We ran TM on CoNi3Cu2Al6 (space group Amm2) and found that its density of states N(E) averaged over approximately E_F ± 0.4 eV is 0.394 states/eV per atom. We ran DFT (PBEsol) on Fe substituting for Nb in WNbS4 (space group P-6m2) (1 in 4) and found that its density of states N(E) averaged over approximately E_F ± 0.4 eV is 0.186 states/eV per atom. When Sn substituting for Pb in PbO2 (space group Pnma) (1 in 8) is calculated with DFT (PBEsol), the density of states N(E) averaged over approximately E_F ± 0.4 eV is 0.503 states/eV per atom. When Pt(Pd) in monoclinic Ca2Pd2Cu (space group C2/m, No. 12) (1 in 12) is calculated with r2SCAN+rVV10, the density of states N(E) averaged over approximately E_F ± 0.4 eV is 0.336 states/eV per atom.